First-principles data

Q: What does DFT (LDA) give for Al5Ni4Co (No. 156)?
A: The density of states within about 0.2 eV of the Fermi level is 0.717 states/eV per atom, the spin polarisation near the Fermi level is -21.39 % and the largest spin moment on one atom is 0.909 μB.

Task: estimate the DFT-PBEsol result for CdIr2Sc (No. 225) (in the ScIr2In lattice).
Answer: density of states within about 0.2 eV of the Fermi level 0.532 states/eV per atom and mean Fermi velocity 5.959 10⁵ m/s

Task: estimate the DFT-PBEsol result for NiAs-type NbS (relaxed from the NiAs structure type).
Answer: density of states within about 0.2 eV of the Fermi level 0.660 states/eV per atom, mean Fermi velocity 5.234 10⁵ m/s, shear modulus (Hill average) 111.3 GPa, Young's modulus (Hill average) 281.6 GPa, elastic constant C11 279.2 GPa and elastic constant C12 140.1 GPa

Q: What does HSE03 give for AlCu2Ti (No. 225) (biaxially strained by +2.4% in the (111) plane)?
A: The density of states within about 0.2 eV of the Fermi level is 0.359 states/eV per atom and the mean Fermi velocity is 6.112 10⁵ m/s.

Q: What does SCAN give for Bi2YbO4I (No. 123)?
A: The density of states within about 0.2 eV of the Fermi level is 0.472 states/eV per atom.

Q: What does SOGGA give for Nb7Ge (I4/mmm) (-1.5% uniaxial strain along [110])?
A: The density of states within about 0.2 eV of the Fermi level is 1.152 states/eV per atom.

Task: estimate the DFT (LDA) result for Al4SrBaGe4 (No. 65) (strained +4.5% in shear between [100] and [001]).
Answer: density of states within about 0.2 eV of the Fermi level 0.211 states/eV per atom

Task: estimate the hybrid DFT (HSE06) result for SnNbS2Se2 (No. 164).
Answer: density of states within about 0.2 eV of the Fermi level 0.325 states/eV per atom

Q: What does DFT-PBEsol give for CrHf8 (No. 139)?
A: The density of states within about 0.2 eV of the Fermi level is 1.504 states/eV per atom.

Q: What does r2SCAN+rVV10 give for CoCa3C4 (No. 12)?
A: The density of states within about 0.2 eV of the Fermi level is 0.301 states/eV per atom.

Q: What does DFT (LDA) give for ScYCS (No. 186)?
A: The density of states within about 0.2 eV of the Fermi level is 0.058 states/eV per atom.

Q: What does OFR2 give for CoTa7 (No. 200)?
A: The density of states within about 0.2 eV of the Fermi level is 0.971 states/eV per atom.

Q: What does DFT (LDA) give for Ru2NpGe2 (No. 139)?
A: The density of states within about 0.2 eV of the Fermi level is 2.425 states/eV per atom, the spin polarisation near the Fermi level is 79.24 % and the largest spin moment on one atom is 3.459 μB.

Q: What does hybrid DFT (HSE06) give for Hf2Te (Cmcm)?
A: The density of states within about 0.2 eV of the Fermi level is 0.383 states/eV per atom.

Q: What does DFT (r2SCAN) give for Hf2PtSi2 (C2/m)?
A: The density of states within about 0.2 eV of the Fermi level is 0.412 states/eV per atom, the shear modulus (Hill average) is 74.75 GPa, the Young's modulus (Hill average) is 197.0 GPa, the Poisson's ratio (Hill average) is 0.318, the longitudinal speed of sound in a polycrystal is 4.800 km/s and the transverse speed of sound in a polycrystal is 2.480 km/s.

Task: estimate the MN15-L result for Cr5Mn3 (No. 229).
Answer: density of states within about 0.2 eV of the Fermi level 1.231 states/eV per atom

Q: What does DFT-PBEsol give for CuCoAs (No. 129)?
A: The density of states within about 0.2 eV of the Fermi level is 0.788 states/eV per atom, the spin polarisation near the Fermi level is 9.27 %, the elastic constant C11 is 209.9 GPa, the elastic constant C12 is 108.0 GPa, the elastic constant C13 is 128.9 GPa and the elastic constant C33 is 286.6 GPa.

Q: What does DFT-PBEsol give for Cu3WTi4 (No. 123)?
A: The density of states within about 0.2 eV of the Fermi level is 0.998 states/eV per atom, the spin polarisation near the Fermi level is -0.84 % and the largest spin moment on one atom is 0.577 μB.

Task: estimate the DFT (LDA) result for AlAu2Zr (No. 194) (under biaxial strain of -2.4% in the (0001) plane, other dimensions fixed).
Answer: density of states within about 0.2 eV of the Fermi level 0.516 states/eV per atom, energy relative to the unstrained cell 26.52 meV/atom and mean in-plane stress, positive in tension -10.62 GPa

Task: estimate the hybrid DFT (HSE06) result for NiFeCaSi2 (No. 119) (biaxially strained by -1% in the (001) plane) (remark: doubtful: the average over energy may be far from the value at the Fermi level itself, and can even change the other way).
Answer: density of states within about 0.2 eV of the Fermi level 0.235 states/eV per atom

Q: What does DFT-PBEsol give for Ti5Te4 (No. 87) (under biaxial strain of +1.6% in the (100) plane, other dimensions fixed)?
A: The density of states within about 0.2 eV of the Fermi level is 0.771 states/eV per atom, the energy relative to the unstrained cell is 4.840 meV/atom and the mean in-plane stress, positive in tension is 2.493 GPa.

Task: estimate the DFT (r2SCAN) result for Ta6W (R-3).
Answer: density of states within about 0.2 eV of the Fermi level 1.090 states/eV per atom

Q: What does mTASK give for Ag4Pd4Mg (No. 139) (biaxially strained by +3% in the (110) plane)?
A: The density of states within about 0.2 eV of the Fermi level is 0.284 states/eV per atom.

Q: What does LDA (VWN) give for Sc5Pt4Li (P4/mmm)?
A: The density of states within about 0.2 eV of the Fermi level is 0.738 states/eV per atom.